First-principles data

According to AMSET without the carriers' screening of phonons (r2SCAN's bands fitted to HSE06's, with spin-orbit coupling), CuGa3As2Te2 in P-4m2 has an AMSET thermopower at n = 10¹⁹ cm⁻³ and T = 900 K of -294 uV/K, a 1/τ_POP (electrons, pure crystal, 900 K) of 26.8 per ps and a polar optical phonon (POP) fraction of intrinsic electron scattering at 900 K of 78 %.

According to isotropic Eliashberg theory in r2SCAN, TiV5C6 in C2/m has an isotropic Eliashberg T_c of 14.7 K.